Calculated properties

hybrid DFT (HSE06) run on rock-salt zirconium(III) nitride in Fm-3m, palladium replacing zirconium, 1/16 substitution finished: near-Fermi-level density of states (DOS, window half-width ≈ 0.4 eV) = 0.257 states/eV per atom
hybrid DFT (HSE06) run on InGa5PAs5 in P2, Se substituting for As (site 3 of 3), 1 in 10 finished: calculated largest gap near EF = 0.961 eV, calculated occupied-unoccupied gap = 0.000 eV